Simulation summary

compound & symmetry & system & method & electronic DOS in a window of about ±0.2 eV centered on the Fermi energy [states/eV per atom] & mean Fermi speed [10⁵ m/s] & free-carrier plasma energy averaged over all directions [eV] & direction-averaged ρλ [10⁻¹⁶ Ω m²] \\
\hline
orthorhombic TaTiMo$_2$ & Cmmm & fixed TaWMo$_2$ cell & r²SCAN & 1.099 & 4.041 & 6.614 & 6.317 \\